Calculated properties

Formula & Space group & Theory & Result \\
\hline
Sn$_5$O$_6$ & P2$_1$/c & r²SCAN+rVV10 & mass density 6.05 g cm⁻³; E$_{hull}$ (compound itself excluded from the hull) 38 meV/atom; cohesive energy 4.69 eV per atom \\
Ru$_2$AlGe & Fm$\bar{3}$m & r²SCAN & mass density 9.44 g cm⁻³; E$_{hull}$ (compound itself excluded from the hull) 9 meV/atom; cohesive energy 5.52 eV per atom; electronic density of states at the Fermi level N(E$_F$) 0.46 per eV per atom \\
Pb15PdZr4Ti12O48 & Cm & r²SCANh & mass density 7.64 g cm⁻³ \\
As$_7$Cl$_3$ & P$\bar{3}$ & r²SCAN+rVV10 & mass density 3.89 g cm⁻³; E$_{hull}$ (compound itself excluded from the hull) 23 meV/atom; cohesive energy 2.88 eV per atom \\